According to r2SCAN on r2SCAN+rVV10 geometries, an F atom (in F4HMoO; bonded to Mo; accepting an H bond from O; one of 3 alike) of the adsorbed product of the step O-MoF5* + H2O → O-MoF4(OH)* + HF (earlier: MoF6 binds at O-H and loses F as HF) on hydroxylated α-Al2O3 (0001) facet with bridge-bonded OH at a surface concentration of 15.3/nm² (areal coverage of 0.73 per square nanometer) (remark: the product may have lower forms) has a net Bader charge of the fluorine atom in the ground state of -0.63 e and a range of initial-state F 1s core-level shifts among like atoms (max − min) of 0.24 eV.
According to LAK on r2SCAN geometries, a Ga atom (bonded to 5 O; to 4 O without the defect; 2.62 Å from the defect) at interstitial H (charge -1; as a hydroxyl; nearest metals Zn at 2.6 Å, Ga at 2.6 Å, In at 2.8 Å, Ga at 2.9 Å and Zn at 3.3 Å) in In-Ga-Zn oxide (amorphous, 3:2:1 metal atomic ratio) (remark: such values missed their lab check; a learned potential made the glass; metals trap two of the electrons, and in HSE06 such forms are almost never as stable as charge +1; includes a lasting rearrangement of the glass) has a quadrupole interaction constant C_Q of the ⁷¹Ga nucleus of 10.0 MHz.
At the DFT (PBEsol) level, wurtzite AlN with 16.7% B on the cation sublattice (uniform switching path through layered-hexagonal, (0001) film, ε_biax = +2%, one quasirandom Al40B8N48 cell) (remark: the same calculation in r2SCAN+rVV10 missed its lab check; real films switch at far lower fields) shows an ideal coercive field from the steepest point of the switching energy profile, forward of 30.0 MV/cm and an Ec (intrinsic, max. path slope, backward) of 30.1 MV/cm.
According to LAK on r2SCAN geometries, a Zn atom (bonded to 4 O at 1.90 to 2.08 Å) (the higher in coupling of 2 such) in In-Ga-Zn oxide (amorphous, 2:1:2 metal atomic ratio) (non-defective cell, melt-quench realization 4) (remark: such values missed their lab check; a learned potential made the glass) has an electric quadrupole interaction constant C_Q(⁶⁷Zn) of 18.5 MHz.
According to r2SCAN meta-GGA, the fcc Cu(001) / 3.5 O atoms per nm² / fcc Cu(001) junction (listed from the bottom up, close-packed rows parallel) (remark: an idealized interface) has a Bader charge per area on the O (positive = electron loss) of -3.8 e/nm².
According to HSE06 ΔSCF on r2SCAN+rVV10 geometries, a Si atom (in Cl4HOSi2; bonded to O, Cl and Si, and to O of the surface) of the adsorbed product of the step O-Si(SiCl3)Cl2* + H2O → O-Si(SiCl3)Cl(OH)* + HCl (earlier: Si2Cl6 binds at O-H and loses Cl as HCl; SiCl3 = trichlorosilyl) on OH-terminated α-cristobalite SiO2(101) bearing 4.9 single Si–OH groups per square nanometer (areal coverage of 0.61 per square nanometer) (remark: its lab check passed, but had no case like this; the product may have lower forms) has a Si 2p3/2 binding energy (referenced to the vacuum level of the adsorbate-free surface, calibrated to one measured line) of 108.43 eV and a Si 2p3/2 CLS relative to the substrate component of -0.26 eV.
According to DD-RSH-CAM, Br on N's site in alpha-Si3N4 (space group P31c) (on the 6c site with 3 Si neighbours at a mean 1.73 Å) has a nearest-neighbor Br-Si distance (charge state -2) of 2.44 Å, a magnitude of the Br displacement from its lattice site for defect charge -2 of 2.51 Å, a nearest-neighbor Br-Si distance (charge state -3) of 2.52 Å, a magnitude of the Br displacement from its lattice site for defect charge -3 of 2.37 Å, a nearest-neighbor Br-Si distance (charge state -4) of 2.54 Å and a magnitude of the Br displacement from its lattice site for defect charge -4 of 2.45 Å.
According to B3LYP-D4/C-PCM with no outer waters, the aqueous species Fe(C3H5NO2S)(H2O)3⁺ (octahedral, sextet, ligand bound by 1 amine N, 1 carboxyl O and 1 thiol S; ligand, in any protonation state: L-cysteinate) (remark: a ligand is largely a radical, so the oxidation state is only formal) has an internuclear distance between the most positively charged H and the O bonded to it of 0.972 Å, a zero-point energy (ZPE) of 429.0 kJ/mol and a coordination number of iron of 6.
According to HSE06 hybrid DFT, interstitial C next to interstitial H in diamond cubic Si (space group Fd-3m) (in its lowest form at each charge) has a ΔE^f (q = 0, hydrostatic, ΔV/V0 = -1.5%) of 84 meV, a ΔE^f (q = 0, hydrostatic, ΔV/V0 = +1.5%) of -83 meV, a formation energy shift for q = 0 under -2% in-plane biaxial strain on (001), energetically preferred orientation of -214 meV, a formation energy shift for q = 0 under +2% in-plane biaxial strain on (001), energetically preferred orientation of -325 meV, a formation enthalpy change of the defect in charge state 0 with uniaxial loading along [110] to -1% strain, preferred orientation of -100 meV and a formation enthalpy change of the defect in charge state 0 with uniaxial loading along [110] to +1% strain, preferred orientation of -81 meV.
According to r2SCAN meta-GGA, an O atom (bonded to 1 In, 1 Ga and 1 Zn; 2.80 Å from the defect) at an O vacancy holding one H (charge +1; as H on metal; the missing O was bonded to 1 In, 2 Ga and 1 Zn; nearest metals Ga at 1.8 Å, Ga at 2.1 Å, In at 2.2 Å, Zn at 2.4 Å and Zn at 3.6 Å) in amorphous In-Ga-Zn oxide (In:Ga:Zn = 1:2:1) (remark: such values missed their lab check; a learned potential made the glass) has a ¹⁷O QCC (C_Q) of 4.89 MHz and a quadrupolar asymmetry of 0.53.
According to rev-vdW-DF2 with spin-orbit coupling, a 5-layer stack of GaS in AbbA CaaC AbbA CaaC AbbA stacking (bottom-up stacking notation, uppercase anions) (remark: not checked against measurements) has a valence-band maximum (VBM) energy referenced to the upper vacuum level, at a fraction 0.03 of the path from Γ to K of -5.878 eV, a VBM weight on layer 1 from the bottom of 9 %, a VBM weight on layer 2 from the bottom of 25 %, a VBM weight on layer 3 from the bottom of 33 %, a VBM weight on layer 4 from the bottom of 25 % and a VBM weight on layer 5 from the bottom of 9 %.
At the transition-state theory with Eckart tunneling on PW6B95-D3(BJ)//ωB97X-D3(BJ) level, Co(CO)2(NO) + CH3CH2I → Co(C2H5)I(CO)2(NO) (gas phase, oxidative addition) (remark: the same calculation in ωB97M-V missed its lab check on rates; spin-contaminated; may be far slower at low pressure; backside and radical paths weren't searched) shows a base-10 logarithm of the limiting high-pressure rate constant k∞ in cm³ molecule⁻¹ s⁻¹ at 100 °C of -23.3, a base-10 logarithm of the limiting high-pressure rate constant k∞ in cm³ molecule⁻¹ s⁻¹ at 200 °C of -21.6, a base-10 logarithm of the limiting high-pressure rate constant k∞ in cm³ molecule⁻¹ s⁻¹ at 300 °C of -20.5 and a base-10 logarithm of the limiting high-pressure rate constant k∞ in cm³ molecule⁻¹ s⁻¹ at 400 °C of -19.6.
At the optB88-vdW//rev-vdW-DF2 level, Ni(PF3)3/NiSi2(111) (Si-terminated) (remark: the same calculation in rev-vdW-DF2 missed its lab check) shows an E_form using solid Ni and HF, PH3 and H2 gases as references of -6.94 eV.
At the transition-state theory on ωB97M-V//r2SCAN+rVV10 level, the reaction Ru(PhEt)(Et-chd) → Ru(PhEt)* + Et-chd (Ru(PhEt)(Et-chd) = (1-ethyl-1,4-cyclohexadiene)(ethylbenzene)ruthenium) on hydroxylated m-ZrO2(-111) surface (4.5 bridging OH/nm²) (supercell area 1.33 nm², p_gas = 10 Pa) (remark: r2SCAN+rVV10 missed its lab check on sticking probabilities; a lower path may exist; a structure isn't fully relaxed; with estimated vibrations) shows an Arrhenius activation energy referenced to the adsorbed state at 250 °C of 2.02 eV, a log k (base 10, k in s⁻¹) for the surface reaction from the adsorbed state at 250 °C of -6.6, a log10(k_rev/s⁻¹) at 250 °C of 0.6 and a base-10 logarithm of the reactive sticking coefficient, 250 °C of -14.0.
According to CCSD(T)//ωB97X-D3(BJ), the gas-phase dissociation SnH3(SiH3) → SnH3 + SiH3 (remark: not checked against measurements) has a BDE(0 K) of 2.83 eV.
According to transition-state theory on rev-vdW-DF2//r2SCAN+rVV10, the reaction Mo(NtBu)2(NMe2)2 → Mo(NtBu)2(NMe2)* + NMe2* (Mo(NtBu)2(NMe2)2 = bis(tert-butylimido)bis(dimethylamido)molybdenum) at a full inhibitor layer of butylphosphonic acid (bound by BuPO3H2 → PC4H10O3* + ½ H2; 5.9 per nm²), less one molecule per cell, on bare Mo(110) (1.54 nm² cell, gas at 10 Pa) (remark: not checked against measurements; a surface atom is drawn up, over an unknown barrier; from a constrained structure, not a true saddle; its electronic state is in doubt; the final products' energy is unknown; the inhibitors move aside, over an unknown barrier; the reference layer relaxed to a lower form; the top may be a constrained point on the way into the layer; with estimated vibrations) has a base-10 logarithm of the per-site net rate in s⁻¹ at 150 °C, assuming no competing reactions of -101.9, a base-10 logarithm of the per-site net rate in s⁻¹ at 250 °C, assuming no competing reactions of -83.6 and a base-10 logarithm of the per-site net rate in s⁻¹ at 350 °C, assuming no competing reactions of -71.2.
At the DD-PBE0 on r2SCAN geometries level, interstitially incorporated Ru in amorphous Zn2SiO4 (total charge +4, EF halfway between the band edges, sample mean over cells with the metal at each cell's lowest-energy site) (remark: not checked against measurements; a learned potential made the glass) shows an E_sol (ref. free Ru atom) of -3.32 eV.
At the ωB97M-V/SMD//B3LYP-D4 level, the aqueous cleavage of the Ge-Ge bond of Ge(OGeH3)3-GeH3 (a cluster model of germanium under its native oxide) by OH⁻ (3 additional explicit water molecules, 1 M etchant, associative mechanism) (remark: this method missed its lab check; ωB97M-V's barriers for Ge and SiGe are far above those from measured etch rates) shows a gas-phase electronic contribution to the activation free energy at 25 °C of -62.1 kJ/mol, a contribution of implicit solvation to the free energy of activation at 25 °C of 76.7 kJ/mol, a ZPE correction to the activation free energy at 25 °C of 0.6 kJ/mol, a thermal contribution to the activation enthalpy (excluding zero-point energy) at 25 °C of -2.5 kJ/mol and a −TΔS‡ at 25 °C of 62.1 kJ/mol.
According to LC-ωPBE-D3(BJ)/SMD//B3LYP-D4 with no outer waters, the aqueous conversion of [Ce(C2H3O2)(H2O)7]²⁺ (tricapped trigonal prismatic, doublet, ligand bound by 2 carboxyl O) to [Ce(C2H3O2)(H2O)7]²⁺ (dodecahedral, doublet, ligand bound by 1 carboxyl O) (ligand, in any protonation state: acetate) (remark: not checked against measurements) has a ΔG° at 25 °C of 0.1 kJ/mol.
At the optB88-vdW//r2SCAN+rVV10 level, the reaction [C2H5S]* + HfCl4 → Cl* + [C2H5S]HfCl3 at a full inhibitor layer of ethanethiol (bound by EtSH → C2H5S* + ½ H2; 6.3 per nm²) on bare ruthenium(0001) (surface cell area 1.57 nm²) (remark: not checked against measurements) shows an E(separated products) − E(separated reactants) of 0.95 eV.
According to harmonic transition-state theory on r2SCAN+rVV10//rev-vdW-DF2, the surface step cyclo[C(CH2CH3)(SiH2)CHCHCHCH]* → cyclo[C(CH2CH3)(SiH)CHCHCHCH]* + H* on the Ru/Si-terminated CsCl-type RuSi(110) surface (remark: the same calculation in rev-vdW-DF2 missed its lab check on barriers) has a log₁₀ of the forward rate constant kf (s⁻¹) at 200 °C of 7.8, a log₁₀ of the forward rate constant kf (s⁻¹) at 300 °C of 8.8, a log₁₀ of the forward rate constant kf (s⁻¹) at 400 °C of 9.5 and a log10 of the site-normalized backward rate constant in s⁻¹ at unit coverages, 300 °C of 9.8.
According to RPBE//rev-vdW-DF2, the reaction Mo(HF)NF3* → MoNF3* + HF* on Mo/N-terminated β-Mo2N(001) (remark: this method puts whole depositions too far uphill) has a reaction energy with each species adsorbed separately of 0.04 eV.
At the PBEsol + defect scattering theory level, Sn on Al's site in RuAl (space group Pm-3m) (remark: not checked against measurements) shows a specific residual resistivity (dilute limit) of 0.262 μΩ cm per at.%.
According to PBEsol on r2SCAN geometries, the (111) intrinsic SF in a zincblende In0.25Al0.75P mixed crystal with randomly distributed alloy atoms (segregation not included) (remark: the same calculation in r2SCAN missed its lab check) has a γSF of 11.0 mJ/m².
At the B2GP-PLYP-D3(BJ)//ωB97X-D3(BJ) level, ion-pair production in the gas phase (e + MnOBr → MnBr⁺ + O⁻ + e) (remark: not checked against measurements) shows a 0 K thermochemical threshold energy of 10.13 eV.
At the ωB97M-V//ωB97X-D3(BJ) level, gaseous As(vinyl)⁻ (anion of: vinylarsenic) shows a spin degeneracy of the electronic ground state of 2.
At the rev-vdW-DF2 level, MoHCp adsorbed on Si-terminated Mo3Si(110) (remark: this method missed its lab check) shows an E_f [reference phases: Mo(s), CH4(g), H2(g)] of 4.01 eV.
According to r2SCAN + T-matrix and Boltzmann transport, a carbon substitutional on gallium in GaP (defects of charge +1 at 1 × 10²⁰ cm⁻³, no scattering by free electrons or holes) (remark: this method missed its lab check on dopants that give free carriers; the defect's scattering is probably a little low) has a lattice thermal conductivity reduction at 300 K of 44 % and a 300 K thermal resistivity rise due to defects of 7.5 m K/kW.
According to r2SCAN meta-GGA, an O vacancy with one extra S atom near the interface between (001)-oriented bixbyite In2O3 and an amorphous Al2O3 overlayer (0.1 Å from interface 1 on the amorphous Al2O3 side) (remark: one site in one model; the same calculation in HSE06 missed its lab check) has a (+2/0) charge-transition level measured from the valence-band top of bixbyite In2O3 of 1.03 eV.
At the transition-state theory on rev-vdW-DF2//r2SCAN+rVV10 level, the reaction OH* + aniline → NHPh* + H2O on (0001) facet of hexagonal La2O3 bearing 10.0 hydroxyl (OH) groups per square nanometer (supercell area 1.20 nm², p_gas = 10 Pa) (remark: this method missed its lab check on sticking probabilities; the slab has a lower form; the surface has many forms, and lower ones may exist) shows a base-10 logarithm of the reactive sticking coefficient, 250 °C of -7.7.
According to r2SCAN+rVV10, F_O point defect in suspended monolayer SnO (remark: such values missed their lab check) has a (+1/0) thermodynamic transition level above the valence band edge of 1.92 eV, a (+1/0) thermodynamic transition level below the conduction band edge of 1.49 eV, an ε(+1/0) − E_vac of -3.93 eV, a (0/-1) thermodynamic transition level above the valence band edge of 2.72 eV, a (0/-1) thermodynamic transition level below the conduction band edge of 0.70 eV and an ε(0/-1) − E_vac of -3.13 eV.
At the DD-PBE0 on HSE06 geometries level, a germanium substitutional on nitrogen in GaN (charge +2, spin 3/2, about C3v symmetry, nucleus: Ga with 4 N at 1.95 to 1.96 Å, 3.31 Å from the atom with the most spin) (remark: the isotropic part lacks core polarization) shows an isotropic hf interaction constant a of ⁶⁹Ga of -6.68 MHz and a dipolar hyperfine coupling T(⁶⁹Ga) (A∥ = A_iso + 2T) of 0.01 MHz.